Within HSE12s, the (11-20) surface of Pd2NiGe4 (space group R-3m) (5.8 Å film) (remark: doubtful: it includes the strain energy of another functional's geometry) is found to have a surface energy per unit area of 0.9 J/m^2. Within PBEsol, Th2NBiO(100) surface (space group I-4m2) (t_film = 6.1 Å) is found to have a surface energy per unit area of 1.4 J/m^2. Within LDA, ScTi3(001) surface (space group Cmcm) (t_film = 9.3 Å) (remark: doubtful: it includes the strain energy of another functional's geometry) is found to have a surface energy per unit area of 1.8 J/m^2. The (010) surface of Ca2PtP (space group Amm2) (8.6 Å film) was studied in MS-B86bl (remark: doubtful: it includes the strain energy of another functional's geometry), where its surface energy per unit area equals 0.8 J/m^2. CoNi2(001) surface (space group Immm) (t_film = 7.3 Å) was studied in PBEsol, where its surface energy per unit area equals 2.8 J/m^2. Within LDA, AlSn4(001) surface (space group Ccce) (t_film = 9.9 Å) (remark: doubtful: it includes the strain energy of another functional's geometry) is found to have a surface energy per unit area of 0.6 J/m^2. TiNb2N3(11-20) surface (space group P-6m2) (t_film = 4.4 Å) was studied in HSE06 (remark: doubtful: it includes the strain energy of another functional's geometry), where its surface energy per unit area equals 3.0 J/m^2. The (100) surface of RuB (space group Immm) (8.7 Å film) was studied in r2SCAN, where its surface energy per unit area equals 2.7 J/m^2. The (110) surface of PdAgZn2 (space group Fm-3m) (8.7 Å film) was studied in PBEsol, where its surface energy per unit area equals 1.2 J/m^2. RuCuAl4(101) surface (space group P4/nbm) (t_film = 11.7 Å) was studied in HSE06 (remark: doubtful: it includes the strain energy of another functional's geometry), where its surface energy per unit area equals 1.4 J/m^2. Within r²SCAN+SOC, the (10-10) surface of La2Cu3Al (space group P63/mmc) (4.8 Å film) (remark: doubtful: it includes the strain energy of another functional's geometry) is found to have a surface energy per unit area of 1.0 J/m^2. Within WC, wurtzite-derived beryllium silicon nitride(100) surface (t_film = 10.0 Å) (remark: doubtful: it includes the strain energy of another functional's geometry) is found to have a surface energy per unit area of 2.8 J/m^2.